{"compound": "fergusonite TaLuO4", "space_group": "C2/c", "system": "Ru atom occupying a Lu lattice site (RuLu), 1 in 4", "method": "optB88-vdW", "remark": "doubtful: it includes the strain energy of another functional's geometry", "substitution energy E_sub [eV]": 9.62}
{"compound": "MoW2NbS8", "space_group": "P1", "system": "Bi atom occupying a W lattice site (BiW) (site 1 of 2), 1 in 6", "method": "PET-OMat-S (machine-learned potential)", "remark": "doubtful: it includes the strain energy of another functional's geometry", "substitution energy E_sub [eV]": 4.80}
{"compound": "KClF6", "space_group": "R-3", "system": "Se atom occupying a Cl lattice site (SeCl), 1 in 4", "method": "HSE06 hybrid DFT", "remark": "doubtful: it includes the strain energy of another functional's geometry", "substitution energy E_sub [eV]": -7.09}
{"compound": "stannite SnHgCu2Te4", "system": "Mn atom occupying a Hg lattice site (MnHg), 1 in 4", "method": "r2SCAN+rVV10", "substitution energy E_sub [eV]": -0.72}
{"compound": "Pb4S2SeTe", "space_group": "Pmm2", "system": "Sb atom occupying a Te lattice site (SbTe), 1 in 4", "method": "HSE06 hybrid DFT", "remark": "doubtful: it includes the strain energy of another functional's geometry", "substitution energy E_sub [eV]": 1.48}
{"compound": "Mg2Ni3As", "space_group": "R-3m", "system": "Zn substituting for Ni, 1 in 12", "method": "DFT-LDA", "remark": "doubtful: it includes the strain energy of another functional's geometry", "substitution energy E_sub [eV]": 0.47}
{"compound": "SnCa2O4", "space_group": "Imma", "system": "In atom occupying a Sn lattice site (InSn), 1 in 4", "method": "r2SCAN meta-GGA", "substitution energy E_sub [eV]": 2.45}
{"compound": "pyrite-type RuO2", "system": "Ag atom occupying a Ru lattice site (AgRu), 1 in 8", "method": "SOGGA", "substitution energy E_sub [eV]": 2.88}
{"compound": "Ca2CoC2N2", "space_group": "Ibam", "system": "Ga substituting for Co, 1 in 4", "method": "HSE06 hybrid DFT", "substitution energy E_sub [eV]": 2.36}
{"compound": "Rh6MnTa", "space_group": "P4/mmm", "system": "Nb atom occupying a Ta lattice site (NbTa), 1 in 4", "method": "r2SCAN meta-GGA", "substitution energy E_sub [eV]": 0.23}
{"compound": "4H-NbSe2", "space_group": "P-6m2", "system": "Ag atom occupying a Nb lattice site (AgNb) (site 3 of 3), 1 in 12", "method": "r2SCAN+D3(BJ)", "substitution energy E_sub [eV]": 4.01}
{"compound": "Ga8PAs6Sb", "space_group": "Pm", "system": "Se atom occupying an As lattice site (SeAs) (site 6 of 6), 1 in 12", "method": "DFT-LDA", "remark": "doubtful: it includes the strain energy of another functional's geometry", "substitution energy E_sub [eV]": 0.20}
{"compound": "AlPt3", "space_group": "P4/mbm", "system": "Sn atom occupying an Al lattice site (SnAl), 1 in 8", "method": "HSE06 hybrid DFT", "remark": "doubtful: it includes the strain energy of another functional's geometry", "substitution energy E_sub [eV]": 1.47}
{"compound": "InBi2Sb3Te9", "space_group": "P3m1", "system": "Cd atom occupying a Bi lattice site (CdBi) (site 1 of 2), 1 in 6", "method": "DFT-LDA", "remark": "doubtful: it includes the strain energy of another functional's geometry", "substitution energy E_sub [eV]": 0.19}
{"compound": "AlIn5P4Sb2", "space_group": "P1", "system": "Sn atom occupying an In lattice site (SnIn) (site 1 of 5), 1 in 20", "method": "PET-OMat-S+D3(BJ) (machine-learned potential)", "substitution energy E_sub [eV]": 0.13}
{"compound": "BaP3", "space_group": "P2_1/c", "system": "K atom occupying a Ba lattice site (KBa), 1 in 8", "method": "PET-OMAD-S+D3(BJ) (machine-learned potential)", "substitution energy E_sub [eV]": 1.76}
{"compound": "CuGa3Al2O8", "space_group": "Imm2", "system": "S substituting for O (next to 2 Al and 2 Ga), 1 in 16", "method": "SevenNet-0+D3(BJ) (machine-learned potential)", "substitution energy E_sub [eV]": 3.84}
{"compound": "chalcostibite CuSbS2", "system": "vanadium atom occupying a Cu lattice site, 1 in 8", "method": "PET-OMat-S+D3(BJ) (machine-learned potential)", "substitution energy E_sub [eV]": 0.23}
{"compound": "Nb5TaC6", "space_group": "R32", "system": "B atom occupying a C lattice site (BC) (site 3 of 3), 1 in 12", "method": "DFT (PBEsol)", "substitution energy E_sub [eV]": 0.54}
{"compound": "Al3Ga3ScN7", "space_group": "Cm", "system": "Zn atom occupying an Al lattice site (ZnAl) (site 2 of 3), 1 in 9", "method": "HSE06 hybrid DFT", "substitution energy E_sub [eV]": 4.81}
{"compound": "Zr3Zn3N", "space_group": "Fd-3m", "system": "Au substituting for Zn (12-fold site), 1 in 12", "method": "vdW-DF", "remark": "doubtful: it includes the strain energy of another functional's geometry", "substitution energy E_sub [eV]": -0.33}
{"compound": "AgMg2BaGe", "space_group": "I4mm", "system": "Si atom occupying a Ge lattice site (SiGe), 1 in 5", "method": "r2SCAN meta-GGA", "substitution energy E_sub [eV]": 0.45}
{"compound": "chalcopyrite ZnSnAs2", "space_group": "I-42d", "system": "Ga substituting for Zn, 1 in 8", "method": "DFT (PBEsol)", "remark": "doubtful", "substitution energy E_sub [eV]": 0.29}
{"compound": "MgCd2ZnO4", "space_group": "C2/m", "system": "Hg substituting for Cd, 1 in 8", "method": "PET-OMat-S (machine-learned potential)", "substitution energy E_sub [eV]": 1.92}